Calculated properties

subsurface interstitial H under the stepped Rh(211) surface (1.4 H atoms/nm², most stable site up to 2.15 Å deep) was studied in rev-vdW-DF2, where its H local vibrational mode (LVM) frequency, lowest of three, host frozen equals 663 cm-1, its second lowest of the three H normal-mode frequencies in a rigid host equals 760 cm-1 and its frozen-host frequency of the hardest of the three vibrational modes of the hydrogen atom equals 805 cm-1.